DFT results

Compound, Space group, Method, Remark, Result
Fe₂OCl₄, Pmmn, DFT (r2SCAN), -, calculated band gap 1.4 eV
SrP₂O₃N₂, Pmc2₁, DFT (PBE), -, formation energy -1.8 eV per atom
2H-TaLiSe₂, -, DFT (r2SCAN), -, calculated min. direct gap 1.55 eV
ZnMgSi₂P₄, P222₁, hybrid DFT (HSE06), -, calculated min. direct gap 2.00 eV
Ba3Mn2Sb2F4, I4/mmm, DFT (PBE), -, calculated band gap 0.6 eV
MnNaH₃, R3̄m, DFT (r2SCAN), -, formation energy -0.1 eV per atom
GaMgLiH₆, C2, DFT (r2SCAN), -, cell volume per atom 10 Å³ per atom
Ta₂Si (211) surface, I4/mcm, DFT (r2SCAN), -, vacuum work function 4.4 eV
Co₂FeTi, P4/mmm, DFT (r2SCAN), -, crystallographic density Dx 7.42 g cm⁻³; decomposition energy (negative if stable) 13 meV/atom; crystal binding energy relative to isolated atoms 5.00 eV per atom; D(EF) 0.34 per eV per atom
Co₂Fe₂Si, R3̄m, DFT (r2SCAN), -, magnetic moment per atom 1.7 μB per atom
InNaTeSe, P6₃/mmc, DFT (r2SCAN), -, crystallographic density Dx 5.22 g cm⁻³; decomposition energy (negative if stable) 60 meV/atom; crystal binding energy relative to isolated atoms 2.89 eV per atom
RbFe2V2O8, P-1, r2SCAN+U, -, maximum magnetic moment on an individual atom 3.75 μ_B; magnetization 0.00 T; energy by which FM order is favored over the best competing order -12 meV per magnetic atom
TlCa₅Si₂, I4/mcm, DFT (r2SCAN), -, calculated band gap 0.0 eV
Eu₂Ba₃O₅Br, Pmmm, r2SCAN+rVV10, the magnetic order is undecided, magnetic moment per atom 0.0 μB per atom
NaMnFeO3, P3m1, r2SCAN+U, -, calculated min. direct gap 0.42 eV
In₃TlSe₄, P4/nbm, DFT (PBEsol), -, formation energy -0.5 eV per atom